Experiment gives Ge3N4 (phase not stated) a formation enthalpy of -0.0933 eV/atom. Calculations on phenacite-type germanium(IV) nitride with GGA-PBE (remark: doubtful: it includes the strain energy of another functional's geometry) yield an E_f of 0.07 eV atom⁻¹.
Calculations on HfSi5C6 in P3m1 with LDA (remark: doubtful: it includes the strain energy of another functional's geometry) yield an E_f of -0.18 eV atom⁻¹.
Calculations on Ti3Co3Ge2Si in P-62m with GGA-PBE (remark: doubtful: it includes the strain energy of another functional's geometry) yield an E_f of -0.62 eV atom⁻¹.
With GGA-PBE, we obtain for MnN in P63mc (remark: doubtful: it includes the strain energy of another functional's geometry) an E_f of -0.26 eV atom⁻¹.
Calculations on Y2ReO5 in P4/n with GGA-PBEsol yield an E_f of -2.90 eV atom⁻¹.
Calculations on ordered W0.25Mo0.75N in P-3m1 with GGA-PBEsol yield an E_f of -0.57 eV atom⁻¹.
With GGA-PBE, we obtain for Pb3HfSn2O9 in Cmmm an E_f of -1.76 eV atom⁻¹.
With LDA, we obtain for Sc4Ga3PN8 in Pm (remark: doubtful: it includes the strain energy of another functional's geometry) an E_f of -1.25 eV atom⁻¹.
With r²SCAN, we obtain for Ti2RuNiSi2 in P2_1/m an E_f of -0.85 eV atom⁻¹.
Calculations on Mo2F5 in C2/c with GGA-PBE (remark: not the ground state) yield an E_f of -1.90 eV atom⁻¹.
Calculations on L12 TaRh3 in Pm-3m with PW91 yield an E_f of -0.60 eV atom⁻¹.
With GGA-PBEsol, we obtain for Pb2TiSnO6 in P4/mmm an E_f of -1.92 eV atom⁻¹.